compound, case, theory, remark, result
cyclo[C(C(CH3)2)CHCHC(CH2)CHCH]_ad → cyclo[C(C(CH2)(CH3))CHCHC(CH2)CHCH]_ad + H_ad on the (0001) surface of Ru, -, r²SCAN+rVV10//rev-vdW-DF2, the same calculation in rev-vdW-DF2 missed its lab check, "Ea from the adsorbed reactant 0.48 eV; Ea,app (from the gas-phase reactant) -4.64 eV"
reaction Al(acac)(CH3)2* → Al(CH3)2* + acac* on Al-terminated RuAl(100), acac: acetylacetonate, optB88-vdW//rev-vdW-DF2, the same calculation in rev-vdW-DF2 missed its lab check; DFT didn't follow the whole path, "Ea from the adsorbed reactant 2.15 eV; Ea,app (from the gas-phase reactant) -0.68 eV"
*SiI3CH3 → *SiI2CH3 + *I on TaSi2(10-12) (Si-terminated), -, rev-vdW-DF2, this method missed its lab check, "Ea from the adsorbed reactant 0.29 eV; Ea,app (from the gas-phase reactant) -0.38 eV"
reaction Ti(cyclo[CCHCHCHCH])Cl3* → TiCl3* + cyclo[CCHCHCHCH]* on Si-terminated TiSi(210) (axes b < c < a), -, r²SCAN+rVV10//rev-vdW-DF2, the same calculation in rev-vdW-DF2 missed its lab check; a bond is so stretched that an adsorbate may be little more than its pieces, Ea from the adsorbed reactant 0.18 eV
surface reaction CH3CH2CH2C_ads → CH2CH2CH2C_ads + H_ads on single-crystal Ir(111), -, RPBE//rev-vdW-DF2, -, Ea from the adsorbed reactant 1.10 eV
surface reaction BH2F_ads → BH2_ads + F_ads on single-crystal Rh(211), -, RPBE//rev-vdW-DF2, "only an estimate, as no saddle converged", "Ea from the adsorbed reactant 2.21 eV; Ea,app (from the gas-phase reactant) 0.66 eV"
CH2CCHCCH* fragmentation step giving CH2CCH* + CHC* on an Mo(111) slab, -, rev-vdW-DF2, this method missed its lab check, "Ea from the adsorbed reactant 0.63 eV; Ea,app (from the gas-phase reactant) -4.68 eV"
the reaction star-C4* → CCC* + C* on Si-terminated PtSi(011) (axes b < a < c), star-C4: three bare carbon atoms around a fourth, rev-vdW-DF2, this method missed its lab check; the surface itself rearranges, Ea from the adsorbed reactant 0.69 eV
the reaction Ta(NH3)* → Ta(NH2)* + H* on N-terminated ε-TaN(10-11), -, rev-vdW-DF2, "this method missed its lab check; the barrier may be too low, as DFT didn't follow the whole path", Ea from the adsorbed reactant 0.34 eV
reaction MoH2(Cp)* → MoH2* + (Cp)* on Si-terminated tetragonal MoSi2(112), -, RPBE//rev-vdW-DF2, a much lower path may exist; the saddle is mainly another motion than the bond's breaking, Ea from the adsorbed reactant 1.69 eV
the reaction SiFI* → SiF* + I* on Co/Si-terminated CoSi(100), -, RPBE//rev-vdW-DF2, -, Ea from the adsorbed reactant 0.24 eV
the reaction SiHCH3* → CH3* + SiH* on Si-terminated C54-TiSi2(111), -, RPBE//rev-vdW-DF2, -, Ea from the adsorbed reactant 1.50 eV